{"compound": "TiRhSi", "space_group": "Pnma", "system": "Rh and Ti on each other's sites, charge: 0", "method": "r2SCAN", "E_f (close antisite pair) [eV]": 1.42}
{"compound": "ordered Ge0.5Si0.5O2", "space_group": "P3_121", "system": "substitutional F impurity at the O site (F_O), 6c site (0.13, 0.72, 0.79), most favorable growth conditions for this defect", "method": "r2SCAN with HSE06 band edges", "defect formation energy at mid-gap [eV]": 0.96}
{"compound": "Sr2Ag2NiO2Se2(103) surface", "space_group": "I4/mmm", "system": "top layer SrAg, then Se, from the bulk band edges", "method": "r2SCAN", "EA [eV]": 3.1}
{"compound": "TiRh3", "space_group": "Pm-3m", "system": "(110) surface, ending in half a plane of Rh over TiRh", "method": "r2SCAN", "work function Φ [eV]": 4.3}